Computed values

Sn2LaKO6 in P4/mmm by PBE (remark: doubtful: it includes the strain energy of another functional's geometry) -> enthalpy of formation -1.91 eV/atom
HgCsBr3 in Pm-3m, uniaxially strained by -1% along [111] by r2SCAN -> lattice constant a 5.604 Å, crystal density 5.408 g cm⁻³, average distance from each atom to its closest neighbor 3.031 Å, minimum distance from Hg to its nearest neighbors 2.802 Å, largest Hg–ligand distance in the first coordination shell 2.802 Å, average Poisson strain 0.358 % [measured: unstrained HgCsBr3 (perovskite, Pm-3m): a = 5.78 Å (cubic perovskite cell)]